Calculated properties

| Crystal | System | Functional | Remark | Result |
|---|---|---|---|---|
| amorphous ZrO2 capacitor with TiN(001) electrodes and 5.2 excess O atoms per nm² | O on N's site (in the electrode's outer plane; nearest its centre are O at 0.0 Å, Ti at 2.0 Å and Ti at 2.2 Å) in a stack | PBEsol on r²SCAN geometries | atoms' shifts narrowly missed their lab check; one small model of the interface | defect-induced initial-state ΔEB(O 1s) for one atom at a distance of 2.9 Å from the defect center 0.04 eV; defect-induced initial-state ΔEB(O 1s) for one atom at a distance of 3.0 Å from the defect center 0.03 eV; initial-state ΔBE(N 1s) due to the defect (avg. of 4 atoms, 3.0 Å from defect center) 0.03 eV |
| SiO2 on GaN(1-100) | O vacancy (charge 0; 4.3 Å into the amorphous SiO2 from the interface; nearest its centre are Si at 1.2 Å, Si at 1.3 Å and O at 2.2 Å) in a stack | PBEsol on HSE06 geometries | atoms' shifts narrowly missed their lab check; one small model of the interface | defect-induced initial-state ΔEB(O 1s) for one atom at a distance of 3.0 Å from the defect center -0.01 eV; defect-induced initial-state ΔEB(Si 2p) for one atom at a distance of 3.2 Å from the defect center -0.05 eV; defect-induced initial-state ΔEB(O 1s) for one atom at a distance of 3.3 Å from the defect center -0.03 eV; defect-induced initial-state ΔEB(Si 2p) for one atom at a distance of 3.4 Å from the defect center 0.02 eV; change in Si 2p binding energy on introducing the defect (initial-state model, 2-atom average for the lower-valued of 2 kinds of site 3.5 Å from the defect centre) -0.05 eV; initial-state Si 2p BE shift due to the defect for the atom with the higher of 2 distinct values 3.5 Å from its center 0.02 eV |
| amorphous SiO2 on an amorphous InGaZnO4 substrate (structural model 2) | O vacancy with added F (charge +1; 1.9 Å into the amorphous InGaZnO4 from the interface; nearest its centre are F at 0.0 Å, Zn at 2.2 Å and In at 2.3 Å) in a stack | PBEsol on HSE06 geometries | atoms' shifts narrowly missed their lab check; one small model of the interface | initial-state O 1s BE shift due to the defect for the atom with the higher of 2 distinct values 2.7 Å from its center 0.32 eV; initial-state ΔBE(O 1s) due to the defect (avg. of 2 atoms, 2.8 Å from defect center) 0.33 eV; initial-state ΔBE(O 1s) due to the defect (avg. of 2 atoms, 2.9 Å from defect center) 0.21 eV; defect-induced initial-state ΔEB(O 1s) for one atom at a distance of 3.0 Å from the defect center 0.28 eV; defect-induced O 1s XPS binding energy shift in the initial-state approximation for the one atom of the lower-valued of 2 types located 3.1 Å from the center of the defect 0.10 eV; initial-state O 1s BE shift due to the defect for the atom with the higher of 2 distinct values 3.1 Å from its center 0.44 eV |
| a-ZrO2 on a-Al2O3 | O vacancy (charge 0; 0.1 Å into the amorphous Al2O3 from the interface; nearest its centre are Al at 1.7 Å, Zr at 2.1 Å and Zr at 2.2 Å) in a stack | PBEsol on HSE06 geometries | atoms' shifts narrowly missed their lab check; one small model of the interface | initial-state O 1s BE shift due to the defect for the atom with the higher of 2 distinct values 2.9 Å from its center 0.05 eV; defect-induced O 1s XPS binding energy shift in the initial-state approximation for the one atom of the lower-valued of 2 types located 3.0 Å from the center of the defect -0.10 eV; mean initial-state O 1s core-level shift (CLS) in binding energy due to the defect for 2 atoms at 3.0 Å from its centre (higher in value of 2 inequivalent sets there) 0.00 eV; defect-induced initial-state ΔEB(O 1s) for one atom at a distance of 3.2 Å from the defect center -0.01 eV; defect-induced initial-state ΔEB(O 1s) for one atom at a distance of 3.3 Å from the defect center -0.16 eV; initial-state ΔBE(O 1s) due to the defect (avg. of 2 atoms, 3.4 Å from defect center) 0.00 eV |
| non-crystalline HfO2 on top of a single MoS2 monolayer | Cl on S's site with added H (charge +1; spin moment 1 μB; 0.6 Å into the monolayer MoS2 from the interface; nearest its centre are Cl at 1.4 Å, H at 1.4 Å and O at 1.9 Å) in a stack | PBEsol on HSE06+D3(BJ) geometries | atoms' shifts narrowly missed their lab check; one small model of the interface | defect-induced initial-state ΔEB(O 1s) for one atom at a distance of 4.3 Å from the defect center 0.30 eV; defect-induced initial-state ΔEB(S 2p) for one atom at a distance of 4.3 Å from the defect center 0.00 eV; defect-induced O 1s XPS binding energy shift in the initial-state approximation for the one atom of the lower-valued of 2 types located 4.4 Å from the center of the defect 0.18 eV; initial-state O 1s BE shift due to the defect for the atom with the higher of 2 distinct values 4.4 Å from its center 0.28 eV; defect-induced initial-state ΔEB(S 2p) for one atom at a distance of 4.6 Å from the defect center -0.01 eV |
| Ge(001) with an overlayer of HfO2 | Ge dangling bond (backed by three Ge) with added F (charge 0; 0.1 Å into the amorphous HfO2 from the interface; nearest its centre are F at 0.9 Å, Ge at 0.9 Å and Ge at 2.6 Å) in a stack | PBEsol on HSE06 geometries | atoms' shifts narrowly missed their lab check; one small model of the interface; includes a wider rearrangement of the stack; atoms move off their sites | initial-state O 1s BE shift due to the defect for the atom with the higher of 2 distinct values 3.2 Å from its center 0.91 eV; defect-induced initial-state ΔEB(O 1s) for one atom at a distance of 3.3 Å from the defect center 0.17 eV; defect-induced initial-state ΔEB(Ge 2p) for one atom at a distance of 3.6 Å from the defect center 0.00 eV; defect-induced initial-state ΔEB(O 1s) for one atom at a distance of 3.6 Å from the defect center -0.09 eV; defect-induced initial-state ΔEB(O 1s) for one atom at a distance of 3.7 Å from the defect center 0.20 eV; defect-induced initial-state ΔEB(Hf 4f) for one atom at a distance of 3.8 Å from the defect center 0.34 eV |
| 1.5% biaxially compressed SiO2/Si(001) | O vacancy (charge 0; 2.7 Å into the amorphous SiO2 from the interface; nearest its centre are Si at 1.2 Å, Si at 1.5 Å and O at 2.2 Å) in a stack | PBEsol on HSE06 geometries | atoms' shifts narrowly missed their lab check; one small model of the interface | initial-state O 1s BE shift due to the defect for the atom with the higher of 2 distinct values 2.5 Å from its center 0.01 eV; defect-induced initial-state ΔEB(O 1s) for one atom at a distance of 2.7 Å from the defect center -0.06 eV; defect-induced initial-state ΔEB(O 1s) for one atom at a distance of 3.1 Å from the defect center 0.08 eV; defect-induced initial-state ΔEB(Si 2p) for one atom at a distance of 3.5 Å from the defect center 0.12 eV; defect-induced initial-state ΔEB(Si 2p) for one atom at a distance of 3.6 Å from the defect center 0.05 eV; defect-induced O 1s XPS binding energy shift in the initial-state approximation for the one atom of the lower-valued of 2 types located 3.7 Å from the center of the defect -0.05 eV |
| SiO2 on 4H-SiC(1-100) | interstitial C (charge +2; 1.6 Å into the amorphous SiO2 from the interface; nearest its centre are C at 0.0 Å, O at 1.1 Å and C at 1.3 Å) in a stack | PBEsol on HSE06 geometries | atoms' shifts narrowly missed their lab check; one small model of the interface; includes a wider rearrangement of the stack; atoms move off their sites | defect-induced initial-state ΔEB(O 1s) for one atom at a distance of 1.1 Å from the defect center 2.42 eV; defect-induced initial-state ΔEB(C 1s) for one atom at a distance of 1.3 Å from the defect center -0.47 eV; defect-induced initial-state ΔEB(Si 2p) for one atom at a distance of 2.6 Å from the defect center 0.86 eV; defect-induced initial-state ΔEB(O 1s) for one atom at a distance of 2.8 Å from the defect center 1.00 eV; defect-induced initial-state ΔEB(Si 2p) for one atom at a distance of 2.8 Å from the defect center 0.75 eV; defect-induced ΔEB(O 1s) (initial state, one atom 2.9 Å from the defect center, 3rd highest of 3 distinct values there) 0.57 eV |
| a-Al2O3 on a-InGa3Zn2O8 | interstitial H (charge +1; 0.9 Å into the amorphous InGa3Zn2O8 from the interface; nearest its centre are H at 0.0 Å, O at 1.0 Å and O at 1.9 Å) in a stack | PBEsol on HSE06 geometries | atoms' shifts narrowly missed their lab check; one small model of the interface | defect-induced initial-state ΔEB(O 1s) for one atom at a distance of 1.0 Å from the defect center 1.53 eV; defect-induced initial-state ΔEB(O 1s) for one atom at a distance of 1.9 Å from the defect center 0.44 eV; defect-induced initial-state ΔEB(O 1s) for one atom at a distance of 2.2 Å from the defect center 0.24 eV; defect-induced initial-state ΔEB(Al 2p) for one atom at a distance of 2.3 Å from the defect center 0.48 eV; defect-induced initial-state ΔEB(Zn 2p) for one atom at a distance of 2.3 Å from the defect center 0.57 eV; defect-induced Ga 2p XPS binding energy shift in the initial-state approximation for the one atom of the lower-valued of 2 types located 2.5 Å from the center of the defect 0.28 eV |